{"formula": "tetragonal (P42/nmc) HfO2 with Dy on 18.8% of the cation sites and compensating vacancies on 4.69% of the O sites", "case": "stress-free, one quasi-random Hf26Dy6O61 cell", "xc": "r²SCAN", "remark": "not checked against measurements; the tetragonal cell is distorted, and is tetragonal only on average; nearer to cubic than to tetragonal", "average high-frequency dielectric constant ε∞": 4.59}
{"formula": "(La, Nb)-codoped t-ZrO2 (P42/nmc) with dopants on 6.25% and 6.25% of cation sites, respectively", "case": "coherent with the (001) plane of the polar phase at 0% biaxial strain, in its own most stable orientation, one SQS supercell (Zr28La2Nb2O64)", "xc": "r²SCAN+rVV10", "effective coordination number around La": 7.8, "mean La bond length [Å]": 2.416, "effective coordination number around Zr": 6.4, "mean Zr bond length [Å]": 2.147, "effective coordination number around Nb": 4.3, "mean Nb bond length [Å]": 1.920}